Computed values

| Formula | Space group | Case | Functional | Remark | Result |
|---|---|---|---|---|---|
| VN | P-6m2, #187 | cadmium at the vanadium position | optB86b-vdW on r²SCAN geometries | not checked against measurements; a structure wasn't relaxed in its final electronic state | solution energy of Cd relative to bulk Cd and bulk V 6.96 eV |
| Nb2N | P-31m | Be on Nb's site, rich limits set by the pure elements or spontaneous vacancies, ignoring other compounds | DFT (r2SCAN) | not checked against measurements | dissolution energy of Be from bulk Be (Nb-rich) 2.41 eV; dissolution energy of Be from bulk Be (N-rich) 0.83 eV |
| added Mo atom in a-Y2Si2O7 | - | charge +5, Fermi level at the gap centre, ⟨lowest-energy site⟩ averaged over the simulation cells | PBEsol on r²SCAN geometries | not checked against measurements; a learned potential made the glass | insertion energy relative to bulk Mo 4.99 eV; solution energy referenced to the isolated Mo atom -2.13 eV |
| V2AlC | P63/mmc, #194 | germanium at the aluminum position | PBEsol on r²SCAN geometries | not checked against measurements | solution energy of Ge relative to bulk Ge and bulk Al -0.08 eV |
| Ni3Si | Pm-3m, #221 | gallium interstitial | DFT (r2SCAN) | not checked against measurements; it pushes an atom of Si off its site | heat of solution of Ga from bulk gallium 3.54 eV |
| MoC | P-6m2 | interstitial Li | RPBE on r²SCAN geometries | not checked against measurements | heat of solution of Li from bulk lithium 2.50 eV |
| TiSi | Pnma, #62 | tantalum at the silicon position | PBEsol on r²SCAN geometries | not checked against measurements | solution energy of Ta relative to bulk Ta and bulk Si 3.56 eV |
| PtAl2 | Fm-3m, #225 | sulfur interstitial, most stable, S-for-Pt kick-out, S surrounded by 8 Al, host Pt relaxed off lattice sites, reservoir S2(g) | PBEsol on rescaled r²SCAN geometries | not checked against measurements; the lowest interstitial has a host atom off its site, which may take a high barrier to reach; in the undisturbed crystal it would dissolve less, bind to vacancies much more strongly and perhaps move faster | solution energy E_sol excluding zero-point energy -1.14 eV; zero-point-corrected dissolution energy (zero-point term from r²SCAN) -1.13 eV |
| Mo2N | I41/amd | Fe on Mo's site | PBEsol on r²SCAN geometries | not checked against measurements; the host's order may not be its lowest; the perfect host can distort, which makes this less sure; may not be converged with the cell's size | solution energy of Fe relative to bulk Fe and bulk Mo 0.49 eV |
| TaC | Fm-3m, #225 | argon interstitial, preferred site, Ar(g) reference state | PBEsol on rescaled r²SCAN geometries | not checked against measurements; the small cell strains the interstitial, raising its energy | solution energy E_sol excluding zero-point energy 13.93 eV; zero-point-corrected dissolution energy (zero-point term from r²SCAN) 13.98 eV |
| Mo2C | Pbcn, #60 | one O atom captured by the Mo monovacancy, O coordinated by 5 Mo and 2 C, vacancy formation energy included, O from H2O releasing H2, removed Mo referenced to elemental Mo | RPBE on rescaled r²SCAN geometries | not checked against measurements; a lower form may have been missed | solution energy E_sol excluding zero-point energy 3.82 eV; zero-point-corrected dissolution energy (zero-point term from r²SCAN) 3.61 eV |
| Ta2N | P-31m, #162 | germanium at the tantalum position | optB86b-vdW on r²SCAN geometries | not checked against measurements | solution energy of Ge relative to bulk Ge and bulk Ta 3.20 eV |
| additional Be atom in F-doped silica glass (SiOF) with 7% F | - | charge 0 e, most stable site in each amorphous cell, cell-averaged | PBEsol on r²SCAN geometries | not checked against measurements; the glass is a bond-switching model | insertion energy relative to bulk Be 0.68 eV; solution energy referenced to the isolated Be atom -3.30 eV |
| ZrSi2 | Cmcm, #63 | one S atom captured by the Zr monovacancy, S with 2 Si and 5 Zr neighbours, host Si off its lattice sites, vacancy formation included, S from H2S releasing H2, μ_Zr from elemental Zr | DFT (r2SCAN) | not checked against measurements | solution energy E_sol excluding zero-point energy 4.66 eV; solution energy E_sol including zero-point energy 4.56 eV |
| IrAl | Pm-3m | He trapped at a vacancy of Al, He next to 8 Ir and 6 Al, including the vacancy's formation, He taken from He gas, removed Al referred to the pure element | PBEsol on rescaled r²SCAN geometries | not checked against measurements; the real crystal is probably full of vacancies, unlike this ideal one | solution energy E_sol excluding zero-point energy 3.10 eV; zero-point-corrected dissolution energy (zero-point term from r²SCAN) 3.20 eV |
| an extra Be atom in amorphous TiN | - | relaxed from the largest voids, mean over sites | RPBE on r²SCAN geometries | not checked against measurements; a learned potential made the glass | insertion energy relative to bulk Be -0.17 eV |